Computed values

r2SCAN+SOC gives the (100) surface plane of Pt5Ti (Cmmm) (3.9 Å thick film) a workfunction of 5.3 eV.
PBEsol+SOC gives a (001) film of Ti2Co (about 10 Å thick ({100} on the underlying cubic axes), with Nb for the outermost Ti) a workfunction of 4.5 eV.
GGA-PBEsol predicts that the (100) surface plane of Zn2Pt2La (I4/mmm) (4.0 Å thick film) has a workfunction of 3.8 eV.
HSE gives the (110) surface plane of LaMg4Ca3 (P4/mmm) (13.8 Å thick film) a workfunction of 3.1 eV.
r²SCAN gives the (100) surface of ThCr2Si2-type RbCo2Se2 (I4/mmm) (7.6 Å film) a workfunction of 3.7 eV.
r²SCAN predicts that the (11-20) surface plane of AlGaTi4N2 (P-6m2) (4.5 Å thick film) has a workfunction of 3.6 eV.
MVS predicts that the (100) surface of ScNbSi (P4/nmm) (7.7 Å film) has a workfunction of 3.8 eV.
GGA-PBEsol predicts that the (10-10) surface plane of InPd2Sr (P6_3/mmc) (11.9 Å thick film) has a workfunction of 3.5 eV.
HSE predicts that the (110) surface of Y8Zn2In (C2/m) (14.4 Å film) has a workfunction of 2.8 eV.
HISS gives the (001) surface plane of NiZrSi2 (Cmcm) (9.6 Å thick film) a workfunction of 4.6 eV.
HSE gives the (10-10) surface plane of Os2U (P6_3/mmc) (9.3 Å thick film) a workfunction of 4.0 eV.
r²SCAN predicts that a sheet of TaW2S4Se2 (remark: doubtful) has a workfunction of 5.5 eV.
BEEF-vdW predicts that the (110) surface plane of Sn4Au (I4_1/a) (4.4 Å thick film) has a workfunction of 4.4 eV.
AM05 gives the (100) surface plane of PdRhLaSi2 (I-4m2) (6.2 Å thick film) a workfunction of 3.5 eV.
r²SCAN gives the (100) surface plane of AlMo (P4/nmm) (9.6 Å thick film) a workfunction of 4.0 eV.
HSE predicts that the (10-10) surface plane of Al3ZnLa3Si2 (P-62m) (18.7 Å thick film) has a workfunction of 2.4 eV.
r²SCAN predicts that the (100) surface plane of Ga2Co (I4/mmm) (4.0 Å thick film) has a workfunction of 4.7 eV.
PBEsol+SOC predicts that the (100) surface plane of FeCuSr2O3S (P4/nmm) (3.8 Å thick film) has a workfunction of 3.8 eV.
r²SCAN gives a (100) film of PdAu (about 9 Å thick ({0001} on the underlying hexagonal axes), with Ag for the outermost Au) a workfunction of 4.9 eV.
GGA-PBEsol gives the (100) surface plane of BiCoLa3 (I4/mcm) (14.9 Å thick film) a workfunction of 2.4 eV.
r²SCAN gives the (100) surface plane of Sc5SiTe4 (I4/m) (9.1 Å thick film) a workfunction of 3.3 eV.
DFT-LDA predicts that the (001) surface plane of MoTi2 (I4/mmm) (4.7 Å thick film) has a workfunction of 3.7 eV.
GGA-PBEsol predicts that the (101) surface of Sc5Au4In (P4/mmm) (6.6 Å film) has a workfunction of 3.7 eV.
GGA-PBEsol predicts that the (10-10) surface of CaCu2Si (R-3m) (5.9 Å film) has a workfunction of 3.8 eV.
SCAN+rVV10 predicts that the (11-20) surface plane of Al2ScSi2 (P-3m1) (10.3 Å thick film) has a workfunction of 4.3 eV.
r²SCAN predicts that the (001) surface of BaPdGa (P213) (10.2 Å film) has a workfunction of 2.8 eV.
r2SCAN+rVV10 gives the (001) surface plane of Co4ZrGe6 (I-42m) (12.8 Å thick film) a workfunction of 5.1 eV.
GGA-PBEsol gives a (100)-cut slab of Bi2AuPtBa (~10 Å thick, indexed on the ordered crystal's axes, outermost Bi replaced by P) a workfunction of 3.7 eV.
HSE gives the (010) surface plane of Cu3Co (C2/m) (3.7 Å thick film) a workfunction of 4.3 eV.
GGA-PBEsol gives the (001) surface plane of WNb2 (I4/mmm) (19.4 Å thick film) a workfunction of 3.9 eV.
r²SCAN gives the (100) surface plane of CuKFCl2 (I4/mcm) (13.9 Å thick film) a workfunction of 6.6 eV.
GGA-PBEsol gives the (11-20) surface plane of Zn2Sc (P6/mmm) (10.7 Å thick film) a workfunction of 4.3 eV.